Computed values

PET-OMat-S (machine-learned potential) predicts that the barium calcium zinc germanide Ba₃CaZn₄Ge₄ [C2/m, #12] has a bulk modulus K of 41 GPa.

PET-OMat-S (machine-learned potential) predicts that Pt₅Rh intermetallic [P6̄2m, #189] has a bulk modulus K of 230 GPa.

HSE06 predicts that the yttrium zinc antimonide YZn₅Sb [P4/mmm, #123] has a bulk modulus K of 57 GPa.

PBEsol predicts that the barium magnesium aluminum silicide BaMgAl₂Si [Imm2, #44] has a bulk modulus K of 54 GPa.

PET-OMat-S (machine-learned potential) predicts that Hg₃BeSeTe₃ [R3m, #160] has a bulk modulus K of 39 GPa.

MACE-MPA-0 (machine-learned potential) gives ScZrRuCu intermetallic [P4mm, #99] a bulk modulus K of 115 GPa.

MACE-MPA-0 (machine-learned potential) predicts that HfNi3Zn4 [I4/mmm] has a bulk modulus K of 128 GPa.

PET-MAD-S 1.6 (machine-learned potential) gives the hafnium tungsten nitride HfW₂N₃ [R32, #155] a bulk modulus K of 304 GPa.

PBEsol gives MnFeInGa intermetallic [Pmmm, #47] a bulk modulus K of 128 GPa.

LDA predicts that NbIrSn [F-43m] has a bulk modulus K of 199 GPa.

SOGGA predicts that CoRu₇ intermetallic [Fm3̄m, #225] has a bulk modulus K of 345 GPa.

SevenNet-0 (machine-learned potential) predicts that Cu₄SiGeTe₆ [Cm, #8] has a bulk modulus K of 50 GPa.

PET-OMat-S (machine-learned potential) gives Ta₂MoIr intermetallic [P4/mmm, #123] a bulk modulus K of 240 GPa.

PBEsol predicts that Hf₂PdPt₅ intermetallic [I4/mmm, #139] has a bulk modulus K of 250 GPa.

PET-MAD-S 1.6 (machine-learned potential) predicts that GaIn₄P₄Sb [Imm2, #44] has a bulk modulus K of 62 GPa.

PBEsol gives Sc₄PSb₃ [Cmmm, #65] a bulk modulus K of 79 GPa.